First-principles data

According to time-dependent r²SCAN, LiCuAl2Se4 (space group I-4) has a position of the main maximum of −Im(1/ε) in TD-DFT of 16.8 eV. According to time-dependent r²SCAN, Heusler Ru2MnGa has a position of the main maximum of −Im(1/ε) in TD-DFT of 25.8 eV. At the time-dependent r²SCAN level, Na2US3 (space group C2/m) shows a position of the main maximum of −Im(1/ε) in TD-DFT of 16.9 eV. At the time-dependent r²SCAN level, D019 Fe3Sn (space group P63/mmc) shows a position of the main maximum of −Im(1/ε) in TD-DFT of 18.7 eV. According to time-dependent r²SCAN, NaEu2S3 (space group Immm) has a position of the main maximum of −Im(1/ε) in TD-DFT of 16.1 eV. According to time-dependent r²SCAN, columbite-(Mn) (MnNb2O6) has a position of the main maximum of −Im(1/ε) in TD-DFT of 25.0 eV. According to time-dependent r²SCAN, Lu3Co11B4 (space group P6/mmm) has a position of the main maximum of −Im(1/ε) in TD-DFT of 21.5 eV. At the time-dependent LDA level, LiBC4N4 (space group P-43m) shows a position of the main maximum of −Im(1/ε) in TD-DFT of 18.5 eV.